DFT results

We ran HISS on the V_O-Ge_Si complex in quartz (SiO₂) in P3₂21, trigonal (total magnetization (μB): 0 for q = +2, 1 for q = +1) (remark: one charge is never the lowest (negative U); an unsure charge correction; such values missed their lab check) and found that its reorganisation energy λ for q = +2, starting at the q = +1 equilibrium geometry is 2.29 eV and its reorganisation energy λ for q = +1, starting at the q = +2 equilibrium geometry is 3.41 eV.
We ran HSE06 on the Y_Hf-Al_Hf complex in monoclinic HfO₂ in P2₁/c, monoclinic (charge -1, spin 1/2, about C1 symmetry, nucleus: O with 3 Hf at 2.10 to 2.15 Å and 1 O at 2.17 Å, 2.17 Å from the atom with the most spin) (remark: this charge is never the stable one) and found that its ¹⁷O HFC principal value Aii (lowest in magnitude) is -0.72 MHz, its oxygen-17 hyperfine interaction tensor eigenvalue with the middle absolute value is -1.08 MHz, its ¹⁷O principal hyperfine coupling constant (largest in magnitude) is -214 MHz and its core-polarization contribution to the ¹⁷O isotropic hyperfine coupling constant is 60.5 MHz.
We ran PBEsol on HSE06 geometries on Ca on Al's site next to F on O's site in α-Al2O3 in R-3c (charge -1, spin 1/2, about C1 symmetry, nucleus: Al with 5 O at 1.81 to 2.04 Å, 2.72 Å from the atom with the most spin) (remark: this charge is never the stable one) and found that its aluminum-27 nuclear quadrupole coupling eQV_zz/h is -4.93 MHz and its spin density integrated over the atom's Voronoi cell is 0.077 electrons.
When chd adsorbed on Ru(0001) precovered with 1.9 (Cp) per nm² (1.59 nm² cell, chd: 1,3-cyclohexadiene) is calculated with optB88-vdW//rev-vdW-DF2 (remark: the same calculation in rev-vdW-DF2 missed its lab check on clean surfaces), the adsorption energy E_ads (negative = bound) is -1.91 eV.
When the Crᵢ-Zn_Si complex in diamond cubic Si (charge -1, spin 5/2, about C3v symmetry, nucleus: Si with 4 Si at 2.32 to 2.41 Å and 1 Cr at 2.51 Å, 2.51 Å from the atom with the most spin, mean of 3 alike) is calculated with DD-PBE0 on HSE06 geometries (remark: the isotropic part lacks core polarization), the isotropic part of the ²⁹Si hyperfine tensor is 8.50 MHz and the anisotropic ²⁹Si hyperfine constant b (A∥ = a + 2b) is 0.89 MHz.
We ran r²SCAN on HSE06 geometries on S on O's site in monoclinic ZrO2 in P21/c (charge +1, spin 1/2, on the O site with 3 Zr at a mean 2.09 Å, about C1 symmetry, nucleus: O with 3 Zr at 2.08 to 2.16 Å, 2.6 Å from the atom with the most spin) (remark: this charge is never the stable one) and found that its ¹⁷O CQ is -1.14 MHz and its spin density integrated over the atom's Voronoi cell is 0.029 electrons.
When the Rh_Hf defect in hafnium zirconium oxide HfZrO₄ in Pc, monoclinic (polar o-phase, (001) planes stacked Hf/Zr/Hf/Zr, q = 0, spin state S = 1/2, local symmetry ~C1) is calculated with PBEsol on HSE06 geometries, the total hafnium spin population is 0.00 electrons, the total oxygen spin population is 0.37 electrons, the total rhodium spin population is 0.61 electrons and the total zirconium spin population is 0.02 electrons.
We ran r2SCAN on an O vacancy with added H near the interface of SiO2 on Si0.75Ge0.25(110) strained to Si (0.3 Å into the amorphous SiO2 from interface 1) (remark: one site in one model; not checked against measurements) and found that its E_bind(H) referenced to H interstitial 5.2 Å deep in a-SiO₂, EF = EV of Si₀.₇₅Ge₀.₂₅, positive for binding is 0.58 eV, its energy gained by binding H, relative to interstitial H 5.2 Å into a-SiO₂, for EF at the centre of the Si₀.₇₅Ge₀.₂₅ gap is 0.72 eV and its binding energy of H relative to an interstitial H 5.2 Å into the amorphous SiO₂, EF at the conduction-band minimum of Si₀.₇₅Ge₀.₂₅ (positive = bound) is 1.00 eV.
When SiH3SiH2SiH2 adsorbed on Si-terminated CoSi2(111) precovered with 9.0 Cl per nm² (1.12 nm² cell) is calculated with r²SCAN+rVV10//rev-vdW-DF2 (remark: the same calculation in rev-vdW-DF2 missed its lab check on clean surfaces; the surface itself rearranges; the layer rearranges into a higher form than its reference, and a lower one may exist; a pose with a barely broken bond is lower; an adsorbed state may be short-lived; may include a further rebuilding of the surface; the clean surface was searched harder than the layer), the weakening of adsorption relative to the clean surface (positive if weaker) is 1.72 eV.